Task: estimate the HISS result for an O dangling bond (backed by three Hf) with Cl in place of the O near the interface of amorphous HfO2 on monolayer WS2 (1.9 Å into the amorphous HfO2 from interface 1) (remark: one site in one model; not checked against measurements).
Answer: passivation reaction energy (negative if exothermic) exchanging atoms with Cl2 molecules and O2 molecules (Fermi level at mid-gap of monolayer WS2) 0.05 eV